Within r2SCAN, Zr3NiO (zirconium nickel oxide) in Cmcm (-0.75% biaxial strain in the (010) plane) is found to have an electronic density of states near the Fermi level (within about 0.2 eV) of 0.662 states/eV per atom, a strain-induced change in total energy of 1.652 meV per atom and an avg. in-plane stress (+ = tension) of -2.278 GPa.

Within DD-r2SCANH, LiTaRuSn intermetallic in F-43m is found to have a calculated Eg^dir of 1.885 eV.

MgSnN2 (magnesium tin nitride) in I-42d was studied in PBEsol, where its wavenumber of the lowest-lying optical phonon at the Brillouin zone centre (negative if imaginary) equals 161.9 cm⁻¹.

TaTiWMo in F-43m was studied in PBEsol, where its electrical resistivity at 300 K equals 12 μΩ·cm.

Within HSE06, CuO (cupric oxide) in P42/mmc (-2.4% uniaxial strain along [100], other dimensions held) is found to have a wavenumber of the lowest-lying optical phonon at the Brillouin zone centre (negative if imaginary) of 168.2 cm⁻¹.

RbIn2BiI6 in R3 was studied in HSE06, where its mean atomic volume equals 50 Å3/atom.

KTaSe2 (potassium tantalum selenide) in P-6m2 was studied in LDA, where its ΔHf equals -1.0 eV per atom.

Within WC, PbBaSSe in R3m is found to have an orientationally averaged effective hole mass (harmonic average) of 0.369 m_e.

Ca2HfZr3Ir4 intermetallic in C222 was studied in PET-OMAD-S (machine-learned potential), where its compression modulus equals 124 GPa.

In the lab, CdSnO3 (R-3) shows a band gap of 3.07 eV (ilmenite). Within WC, ilmenite cadmium metastannate is found to have a calculated Eg^dir of 1.217 eV.

In the lab, unstrained SnCo2Mn (L2_1, Fm-3m) shows an ordered moment of 3.6 μB (for Mn). Heusler SnCo2Mn (+1.12% shear strain between [110] and [001]) was studied in r2SCAN+rVV10, where its electronic density of states near the Fermi level (within about 0.2 eV) equals 0.410 states/eV per atom, its average Fermi velocity equals 5.017 10⁵ m/s, its DOS spin polarization near EF equals 24.67 %, its largest on-site spin moment equals 3.437 μ_B, its strain-induced change in total energy equals 0.633 meV per atom and its shear stress component equals 1.417 GPa.

Within PBEsol, PbAg2Se2 (lead silver selenide) in P-3m1 (remark: doubtful: the gap is so narrow that the bands may be crossed or inverted) is found to have a calculated band gap of 0.1 eV.

Within MS1, Ta3N2S in P63/mmc is found to have a ΔHf of -0.6 eV per atom.

Within r2SCAN, NiPdCu8In2 intermetallic in Immm (remark: doubtful: the cell and its end members may not have kept one structure) is found to have a PdCu4In–NiCu4In mixing energy (P6/mmm endmembers as reference) of 1.862 meV per atom.

Within evGW0@r2SCAN, Li2TlGaSe4 in I-4 is found to have a calculated Eg^dir of 2.652 eV.

Within OFR2, Ti2TaSiC4 in P3m1 (-1.6% uniaxial strain along [0001]) is found to have an electronic density of states near the Fermi level (within about 0.2 eV) of 0.264 states/eV per atom, a strain-induced change in total energy of 2.202 meV per atom and a σ (uniaxial, tension positive) of -3.204 GPa.

BeCd2Se3 (beryllium cadmium selenide) in P3m1 was studied in MS0, where its mean atomic volume equals 25 Å3/atom.

Hf2ZrN in Cmmm was studied in MACE-MPA-0 (machine-learned potential), where its ΔHf equals -0.9 eV per atom.

Within r2SCAN, SrBi2O6 in P-31m (at 3 GPa) is found to have a ΔV/V of -3.697 %.

SrAgGaN (strontium silver gallium nitride) in P4/nmm was studied in PET-MAD-S 1.6 (machine-learned potential), where its wavenumber of the lowest-lying optical phonon at the Brillouin zone centre (negative if imaginary) equals 71.08 cm⁻¹.

Al3P2N in P-4m2 was studied in PBEsol, where its compression modulus equals 113 GPa.

PtSe2I6 in P-1 was studied in rVV10, where its compression modulus equals 17 GPa.

Xe (xenon) in P63/mmc was studied in sX-LDA (remark: without LO-TO splitting), where its highest phonon wavenumber at q = 0 (without LO–TO splitting) equals 49 cm⁻¹.

Within r2SCAN+D3(BJ), Bi2SO6 in C2/c is found to have a mean atomic volume of 13 Å3/atom.